DFT-r2SCAN predicts that WC-type HfS [P-6m2] has an average volume per atom of 17.1 Å3/atom.
DFT-r2SCAN gives ScTi [Pbcm] an average volume per atom of 21.5 Å3/atom.
DFT-r2SCAN predicts that cubic ScTaRu₂ [Fm3̄m, no. 225] has an average volume per atom of 15.8 Å3/atom.
DFT-r2SCAN predicts that LiY6Ni2 [Immm] has an average volume per atom of 25.7 Å3/atom.